Calculated properties

| crystal | space group | case | theory | remark | result |
|---|---|---|---|---|---|
| Au3Ag7In2 | P3m1, no. 156 | Li at the Ag position (site 1 of 7), substitution level 1/28 | DFT-PBEsol | - | substitution energy -0.77 eV |
| Nb2Sn3Pb | Fdd2 | - | DFT-r2SCAN | - | calculated E_gap 0.00 eV |
| HfZrCu6 | R-3 | (11-20) surface, 3.7 Å film | DFT-HSE06 | - | DOS within ~0.2 eV of EF 0.675 states/eV per atom |
| distrontium cuprate | Immm, no. 71 | P at the O position (next to 2 Cu), substitution level 1/15 | DFT-PBEsol | - | substitution energy 5.46 eV |
| RbGeO6I | P312, no. 149 | - | SevenNet-0 (machine-learned potential) | - | volume per atom 16.3 Å3/atom |
| PdNiSn2 | P-3m1, no. 164 | (10-10) facet, 10.4 Å thick film | DFT-HSE06 | doubtful: it includes the strain energy of another functional's geometry | E_surf 1.07 J/m2 |
| chalcopyrite zinc tin arsenide | I-42d, no. 122 | Ge at the As position, substitution level 1/16 | optB86b-vdW | doubtful: it includes the strain energy of another functional's geometry | substitution energy 0.82 eV |
| MgHfNi4 | F-43m, no. 216 | neutral Mg vacancy, 24-atom supercell | DFT-r2SCAN | - | mean outward relaxation of the nearest neighbours around the defect -0.033 Å; largest displacement magnitude among host-lattice atoms 0.221 Å |
| Sr2CaBN3 | P4/mmm, no. 123 | - | r2SCAN+SOC | doubtful: it includes the strain energy of another functional's geometry | ΔHf -1.15 eV atom⁻¹ |
| KAsF6 | R-3m | (11-20) surface, 7.5 Å film | DFT-PBEsol | - | E_surf 0.06 J/m2 |
| B2PSb | R3m, no. 160 | Si at the P position (site 2 of 2), substitution level 1/18 | SOGGA | doubtful: it includes the strain energy of another functional's geometry | substitution energy 0.27 eV |
| BaCuGe3 | I4mm, no. 107 | (100) facet, 4.5 Å thick film | DFT-r2SCAN | - | calculated E_gap 0.00 eV |
| MgYPdAg | F-43m | (110) surface, 12.0 Å film | DFT-HSE06 | - | work function Φ 3.30 eV |
| In2GaAlN4 | Amm2 | neutral Al vacancy, 32-atom cell | DFT-HSE06 | doubtful: the cell, or its vacuum, may be too small for this result | calculated width of the largest electronic gap close to EF 0.814 eV; calculated energy separation between the highest filled and lowest empty states 0.284 eV; net magnetic moment of the simulation cell (spin only) 1 μB; highest spin magnetic moment among all atomic sites 0.367 μB |
| Ta3WMo2 | P4/mmm, no. 123 | - | DFT-PBEsol | - | c33 397.3 GPa; c44 67.15 GPa; νH 0.352; polycrystalline longitudinal sound velocity 4.824 km s⁻¹; polycrystalline transverse sound velocity 2.303 km s⁻¹; Debye temperature from elastic constants 303.6 K |
| FeZrAs2 | P4/nmm | neutral Zr-on-Fe antisite, 32-atom cell, from the pure elements | DFT-r2SCAN | - | formation enthalpy 1.02 eV |
| Bi2Si3O8Br | P1, no. 1 | dopant pair: middle | DFT-r2SCAN | - | calculated width of the largest electronic gap close to EF 2.907 eV; calculated energy separation between the highest filled and lowest empty states 1.182 eV |
| iron(II) niobate | C2/m, no. 12 | (010) facet, 5.6 Å thick film | DFT-HSE06 | - | net spin moment 0.44 Bohr magnetons per atom |
| Pd2Cd5In | P3m1 | - | PET-OMat-S (machine-learned potential) | doubtful: the cell and its end members may not have kept one structure | excess enthalpy over a mechanical mixture of Cmcm PdIn3 and Cmcm PdCd3 -11.94 meV/atom |
| RbTlI2 | R-3m, no. 166 | - | PET-OMAD-S (machine-learned potential) | - | bulk modulus B0 14 GPa |
| InSnO3 | P-31m, no. 162 | - | DFT-r2SCAN | - | ΔHf -1.62 eV atom⁻¹ |
| K2AcBiSe4 | P2/m | Sr substituting for Ac, 1 in 4 | DFT-HSE06 | - | substitution energy 2.53 eV |
| TiAl3-type VPt3 | - | (100) facet, 7.7 Å thick film | DFT (LDA) | doubtful: it includes the strain energy of another functional's geometry | E_surf 2.78 J/m2 |
| RhHg2 | P4/mmm | neutral Hg vacancy, 24-atom cell | DFT-PBEsol | - | DOS within ~0.4 eV of EF 0.502 states/eV per atom |